DFT results

At the PBEsol on HSE06 geometries level, substitutional Zn complexed with substitutional Zn (Zn<sub>Si</sub>–Zn<sub>Si</sub>) in diamond cubic Si (space group No. 227) (charge 0, spin 1, about D3d symmetry, nucleus: Si with 4 Si at 2.34 to 2.36 Å, 2.34 Å from the atom with the most spin, mean of 12 alike) (remark: the ground state is unsure; probably depends on the cell's size; the isotropic part lacks core polarization) shows an isotropic ²⁹Si hyperfine parameter A<sub>iso</sub> of 0.45 MHz and an anisotropic part b of the silicon-29 hyperfine interaction (where A∥ = a + 2b) of -0.93 MHz.